Computed values

monoclinic Ga2O3, defect pair of substitutional In on the Ga site and substitutional Ti on the Ga site, charge +1, on the Ga site with 6 O at 1.94 to 2.07 Å, atom: O with 1 Ga at 1.87 Å, 1 Ti at 1.87 Å and 1 In at 2.16 Å, 1.9 Å from the defect by r2SCAN => ground-state Bader charge of O -1.23 e, Δq_Bader(O) relative to the pristine bulk 0.07 e